{"compound": "SrIn2Te2Se2", "space_group": "Cccm", "method": "r2SCAN+rVV10", "quadrupole coupling size (In) [MHz]": 83.8, "highest NQR line (In) [MHz]": 13.1, "field gradient Vzz (Te) [×10²¹ V/m²]": -34.4, "field gradient's asymmetry (Te)": 0.48, "field gradient Vzz (Se) [×10²¹ V/m²]": -21.7, "field gradient's asymmetry (Se)": 0.12}